PBE run on HfTaAlC in #164, ordering with P-3m1 symmetry, 0% of pairs unlike finished: V/N = 16 Å³/atom
PBE+D3(BJ) run on HfPtS2Se2 in #156 finished: calculated bandgap = 0.2 eV
MACE-MPA-0+D3(BJ) (machine-learned potential) run on LiInSe2 (lithium indium diselenide) in #115 (remark: without LO-TO splitting) finished: ω_max(Γ) = 390 cm^-1
MACE-MPA-0 (machine-learned potential) run on MnFeNi6 in #123 finished: V/N = 11 Å³/atom
PBE run on CdZnS2 in R3m, on the lattice of CdZnSe2 (remark: without LO-TO splitting) finished: ω_max(Γ) = 253 cm^-1
PBE+D3(BJ) run on Zr2S3Se in #156 finished: modulus of rigidity (Hill average) = 17.04 GPa, E_VRH = 45.05 GPa, C11 = 130.9 GPa, C12 = 53.57 GPa, C13 = 14.89 GPa, C33 = 37.62 GPa
PBE run on Ta3VS10 in #6 finished: calculated direct gap Eg,dir = 0.832 eV
LDA run on Ti2CrN3 in P-3m1, +4.5% shear strain between [1-100] and [0001] finished: density of states N(E) averaged over approximately EF ± 0.2 eV = 0.586 states/eV per atom, DOS spin polarization near EF = 26.76 %, highest spin moment of any atom = 1.985 μB
PBEsol run on Sn2Si2CGe3 in R3m, at 2 GPa finished: calculated bandgap = 0.0 eV
PBE run on Cd2OTe in #156, under an applied pressure of 2 GPa finished: lattice parameter along the a axis = 4.005 angstrom, c-axis length = 7.023 angstrom, crystal density = 6.270 g/cm³, mean nearest-neighbor separation = 2.369 angstrom, shortest center-to-vertex distance in the Te coordination polyhedron = 2.769 angstrom, longest center-to-vertex distance in the Te coordination polyhedron = 2.865 angstrom
PBEsol run on Pb3Se2Te in #164 finished: lattice parameter along the a axis = 4.390 angstrom, c-axis length = 10.76 angstrom, crystal density = 8.386 g/cm³, mean nearest-neighbor separation = 3.083 angstrom, shortest center-to-vertex distance in the Se coordination polyhedron = 3.059 angstrom, longest center-to-vertex distance in the Se coordination polyhedron = 3.064 angstrom
r2SCAN run on ZrTa5C6 in #164 finished: lattice parameter along the a axis = 3.181 angstrom, c-axis length = 15.60 angstrom, crystal density = 12.98 g/cm³, mean nearest-neighbor separation = 2.238 angstrom
PBE+rVV10L run on SnSeTe in #156, under an applied pressure of 2 GPa finished: V/N = 27 Å³/atom
PBE run on NiO (nickel oxide), freestanding sheet, ε_biax = +0.75% in plane finished: calculated bandgap = 0.0 eV
HSE06@PBE run on hexagonal InGaO3 finished: calculated bandgap = 3.1 eV; vs experiment: InGaO3 (β-Ga2O3 type, C2/m): band gap = 3.3 eV (approximate)
GW (G₀W₀@LDA) run on InAlSb2 in P-4m2, +1.6% uniaxial strain along [001] finished: calculated direct gap Eg,dir = 0.976 eV